| compound | symmetry | case | method | remark | result |
|---|---|---|---|---|---|
| rocksalt magnesium oxide | - | +3% uniaxial strain along [111] | PET-MAD-S 1.6 (machine-learned potential) | - | energy relative to the unstrained cell 9.290 meV/atom; uniaxial stress, positive in tension 10.61 GPa |
| tetragonal FeCu3 | P4/mmm | +2.4% biaxial strain in the (001) plane, other dimensions held | DFT-PBEsol | doubtful | energy relative to the unstrained cell 13.99 meV/atom |
| monoclinic SnGe5 | C2/m | -0.5% biaxial strain in the (001) plane | DFT-PBE | - | energy relative to the unstrained cell 0.585 meV/atom; mean in-plane stress, positive in tension -0.510 GPa |
| anatase titanium dioxide | - | -1.5% biaxial strain in the (001) plane | CHGNet 0.3.0+D3(BJ) (machine-learned potential) | - | energy relative to the unstrained cell 3.888 meV/atom; mean in-plane stress, positive in tension -3.493 GPa |
| Pb3Cd3S2Se4 | P4mm | -0.8% biaxial strain in the (110) plane | DFT-PBE | - | energy relative to the unstrained cell 1.473 meV/atom; mean in-plane stress, positive in tension -1.018 GPa |
| orthorhombic MgZn2O3 | Imm2 | +1.6% biaxial strain in the (001) plane | rigid-ion Morse (force field) | - | energy relative to the unstrained cell 1.244 meV/atom; mean in-plane stress, positive in tension 1.001 GPa |
| Ba2HfRuO6 | P4/mmm | -1.6% biaxial strain in the (001) plane | SevenNet-0 (machine-learned potential) | not the ground state | energy relative to the unstrained cell 6.603 meV/atom; mean in-plane stress, positive in tension -4.756 GPa |
| monoclinic TiSiN2O | P21 | +4.5% biaxial strain in the (001) plane, other dimensions held | DFT-r2SCAN | doubtful | energy relative to the unstrained cell 50.22 meV/atom |
| tetragonal CrNbF6 | I4/mmm | +3% biaxial strain in the (001) plane | MACE-MPA-0+D3(BJ) (machine-learned potential) | - | energy relative to the unstrained cell 19.90 meV/atom; mean in-plane stress, positive in tension 5.067 GPa |
| GeBi2Te4 | - | nanosheet, +2% biaxial strain in its plane | DFT-PBEsol | - | energy relative to the unstrained cell 5.755 meV/atom; mean in-plane stress, positive in tension 1.969 N/m |
| monoclinic W3Mo2 | C2/m | -0.8% biaxial strain in the (001) plane | PET-OMat-S (machine-learned potential) | - | energy relative to the unstrained cell 3.320 meV/atom; mean in-plane stress, positive in tension -4.185 GPa |
| hexagonal RbMgF3 | P63/mmc | +2.4% biaxial strain in the (0001) plane, other dimensions held | PET-OMat-S (machine-learned potential) | - | energy relative to the unstrained cell 6.384 meV/atom; mean in-plane stress, positive in tension 2.760 GPa |